First-principles data

With DD-PBE0 on HSE06 geometries, we obtain for Hf on Al's site next to Li on Al's site in wurtzite AlN (space group P63mc) (charge 0, spin 1/2, about C1 symmetry, nucleus: N with 4 Al at 1.88 to 1.90 Å, 2.89 Å from the atom with the most spin) an isotropic hyperfine parameter A_iso of ¹⁴N of 3.56 MHz, a ¹⁴N anisotropic hyperfine constant b (A∥ = a + 2b) of 2.78 MHz, a ¹⁴N nuclear quadrupole coupling constant of 0.14 MHz and a net unpaired spin inside the atomic Voronoi polyhedron of 0.047 electrons.